First-principles data

With DFT (r2SCAN), we obtain for cubic Mg<sub>3</sub>BeTe<sub>4</sub> (space group No. 215) an ε<sub>s</sub> of 8.
With DFT (PBEsol), we obtain for monoclinic barium metatantalate (BaTa<sub>2</sub>O<sub>6</sub>) (space group No. 12) a lowest zone-center optical phonon frequency (negative if imaginary) of 79.25 cm⁻¹, a ⟨ε<sub>∞</sub>⟩ of 3.952 and a static refractive index n(0) averaged over directions of 1.988.